Task: estimate the LAK on r²SCAN geometries result for an In atom (bonded to 6 O at 2.09 to 2.19 Å) in a-InGaZnO4 (cooling rate 270 K/ps) (defect-free, melt-quenched sample 7) (remark: such values missed their lab check, which had only other elements; a learned potential made the glass; the sign means little, as η is near 1).
Answer: quadrupole coupling C_Q of ¹¹⁵In 138 MHz